DFT results

wurtzite AlP in P6$_{3}$mc, hexagonal, (11$\bar{2}$0) slab, 9.7 Å film | HSE06 | electron affinity 3.7 eV